First-principles data

Crystal & Space group & System & Theory & Remark & Result \\
\hline
RbO$_2$F$_2$ (010) surface & C2/m, #12 & slab thickness = 6.6 Å & r2SCAN & doubtful: it includes the strain energy of another functional's geometry & surface energy σ 0.06 J m⁻² \\
AgYSe$_2$ & P2$_1$2$_1$2$_1$, #19 & - & HSE06 & - & ΔE$_f$ -1.44 eV atom⁻¹ \\
RuNb$_3$ & Fm-3m, #225 & - & PBEsol & doubtful: the k-mesh, or the interpolation on it, may be too coarse & density of states within about 0.4 eV of the Fermi energy 0.602 states/eV per atom \\
Ti$_6$O$_7$ & C2/m, #12 & nitrogen substituting for oxygen (NO) (site 3 of 4), 1-in-14 replacement & r2SCAN+D3(BJ)-ATM & - & substitution energy 2.80 eV \\